{"compound": "SiO2 on Si0.75Ge0.25(001) strained to the silicon lattice", "system": "Si dangling bond (backed by two Si and one Ge, a model of the Pb1 centre) near the interface, 1.0 Å into the Si0.75Ge0.25 from interface 1, total charge 0, reaction: Si-F → bare Si + F in a nearby bond", "method": "r²SCAN + transition-state theory with a kT/h prefactor", "remark": "one path at one site in one model; the bonds that change differ from those named; not checked against measurements", "log₁₀ k₊ (k₊ in s⁻¹) at 125 °C": -14.9, "log₁₀ k₊ (k₊ in s⁻¹) at 400 °C": -3.3, "log₁₀(k_r / s⁻¹) at 125 °C": 8.1, "log₁₀(k_r / s⁻¹) at 400 °C": 10.3}